bare alpha-Al2O3 (0001), surface Al atom (bonded to 5 O; 0.7 Å below the adsorbate-free surface's top heavy atom) beside reacted GaMe3 (split into CH3Ga (on O) and 2 × CH3 (on Al)), surface concentration Γ = 0.73 nm⁻² | HSE06 ΔSCF on r²SCAN+rVV10 geometries (remark: its lab check passed, but had no case like this; its calibration, in a metal, may not carry over; other products may be lower) | Al 2p3/2 XPS binding energy referred to the vacuum level of the surface before adsorption and calibrated to a single measured peak 78.54 eV
clean (110) surface of RuAl, surface Al atom (bonded to 6 Ru and 3 Al, and to In of the adsorbate; 0.2 Å below the adsorbate-free surface's top heavy atom) beside intact adsorbed InMe3, surface concentration Γ = 1.00 nm⁻² | PBEsol ΔSCF on r²SCAN+rVV10 geometries (remark: its lab check passed, but had no case like this; its calibration, in a metal, may not carry over; at best metastable, as a reacted form is lower) | Al 2p3/2 BE (vs. E_F, one-point calibration to experiment) 71.65 eV
clean (10-10) surface of AlN, surface Al atom (bonded to 3 N, and to N of the adsorbate; 0.1 Å above the adsorbate-free surface's top heavy atom) beside intact adsorbed SiMe3(NMe2), surface concentration Γ = 1.08 nm⁻² | PBEsol ΔSCF on r²SCAN+rVV10 geometries (remark: its lab check passed, but had no case like this; its calibration, in a metal, may not carry over; at best metastable, as a reacted form is lower) | Al 2p3/2 XPS binding energy referred to the vacuum level of the surface before adsorption and calibrated to a single measured peak 77.84 eV
Si(100)-(2×1), with one F on each dimer atom, Al atom (in AlCl2; bonded to 2 Cl, and to 2 F of the surface) of reacted AlCl3 (split into AlCl2F (with F from the slab, on F) and Cl (on Si)), coverage 0.85 per nm² | PBEsol ΔSCF on r²SCAN+rVV10 geometries (remark: its lab check passed, but had no case like this; its calibration, in a metal, may not carry over; other products may be lower) | Al 2p3/2 XPS binding energy referred to the vacuum level of the surface before adsorption and calibrated to a single measured peak 81.10 eV
OH-terminated α-cristobalite SiO2(101) bearing 4.9 single Si–OH groups per square nanometer, Al atom (bonded to C, and to O of the surface) of intact adsorbed AlMe, surface concentration Γ = 0.61 nm⁻² | HSE06 ΔSCF on r²SCAN+rVV10 geometries (remark: its lab check passed, but had no case like this; its calibration, in a metal, may not carry over) | Al 2p3/2 XPS binding energy referred to the vacuum level of the surface before adsorption and calibrated to a single measured peak 78.56 eV
pristine surface of amorphous InGaZnO4, Al atom (in C2H6Al; bonded to 2 C, and to 2 O of the surface) of reacted AlMe3 (split into C2H6Al (on O and Zn) and CH3 (on In)), surface concentration Γ = 0.86 nm⁻² | PBEsol ΔSCF on r²SCAN+rVV10 geometries (remark: its lab check passed, but had no case like this; one small patch, and a learned potential made the glass; its calibration, in a metal, may not carry over; other products may be lower) | Al 2p3/2 XPS binding energy referred to the vacuum level of the surface before adsorption and calibrated to a single measured peak 79.17 eV
adsorbate-free Ru (0001) facet, Al atom (in C4H10AlO; bonded to O and C, and to 2 Ru of the surface) of reacted AlMe2(OiPr) (split into C4H10AlO (on Ru) and CH3 (on Ru)), surface concentration Γ = 0.99 nm⁻² | PBEsol ΔSCF on r²SCAN+rVV10 geometries (remark: its lab check passed, but had no case like this; its calibration, in a metal, may not carry over; other products may be lower) | Al 2p3/2 BE (vs. E_F, one-point calibration to experiment) 72.54 eV
gaseous aluminium tribromide (AlBr3), Al atom (bonded to 3 Br), molecule in isolation | HSE06 ΔSCF on r²SCAN+rVV10 geometries (remark: its lab check passed, but lacked some of these elements; its calibration, in a metal, may not carry over) | Al 2p3/2 BE (vs. E_vac, one-point calibration to experiment) 82.28 eV
clean (110) surface of NiAl, surface Al atom (bonded to 6 Ni and 2 Al, and to F of the adsorbate; 0.2 Å above the adsorbate-free surface's top heavy atom) beside reacted CF3 (split into CF2 (on Ni) and F (on Al)), surface concentration Γ = 1.08 nm⁻² | RPBE ΔSCF on r²SCAN+rVV10 geometries (remark: its lab check passed, but had no case like this; its calibration, in a metal, may not carry over; other products may be lower) | Al 2p3/2 BE (vs. E_F, one-point calibration to experiment) 72.84 eV
adsorbate-free Al (111) facet, surface Al atom (bonded to 9 Al, and to O of the adsorbate; 0.1 Å above the adsorbate-free surface's top heavy atom; one of 3 alike) beside adsorbed atomic O, surface concentration Γ = 0.91 nm⁻² | RPBE ΔSCF on r²SCAN+rVV10 geometries (remark: its lab check passed, but had no case like this) | Al 2p3/2 BE (vs. E_F, one-point calibration to experiment) 73.13 eV | ΔE_B(Al 2p3/2) relative to the substrate line 0.48 eV
clean p(2×2)-reconstructed Si0.5Ge0.5(100) surface with asymmetric dimers, Al atom (in C2H6Al; bonded to 2 C, and to Ge and Si of the surface) of reacted AlMe3 (split into C2H6Al (on Ge and Si) and CH3 (on Si)), surface concentration Γ = 0.82 nm⁻² | HSE06 ΔSCF on r²SCAN+rVV10 geometries (remark: its lab check passed, but had no case like this; one random arrangement of the alloy; its calibration, in a metal, may not carry over; other products may be lower) | Al 2p3/2 XPS binding energy referred to the vacuum level of the surface before adsorption and calibrated to a single measured peak 79.04 eV